Computed values

DFT (r2SCAN) predicts that Ta diffusion along the Σ7 (21-30)[0001] symmetric tilt grain boundary in hcp Ru (remark: this method missed its lab check; may depend on the cell's width) has a migration barrier of the pair of substitutional Ta and a vacancy on Ru sites (along [0001]) of 2.28 eV, a migration barrier of the Ta interstitial or interstitialcy (along [0001]) of 2.30 eV and a migration barrier of the Ta interstitial or interstitialcy (along [4-510]) of 4.13 eV.